Calculated properties

When TiV$_4$Ru$_5$ (P4/mmm) is calculated with r2SCAN, the partial DOS of Ti 3d states at E$_F$ per eV and Ti atom is 0.39, the partial DOS of V 3d states at E$_F$ per eV and V atom is 1.41 and the partial DOS of Ru 4d states at E$_F$ per eV and Ru atom is 0.49.

When Mg$_2$Pd$_4$Zn$_3$ (C2/m) is calculated with r2SCAN, the partial DOS of Pd 4d states at E$_F$ per eV and Pd atom is 0.14 and the partial DOS of Zn 3d states at E$_F$ per eV and Zn atom is 0.006.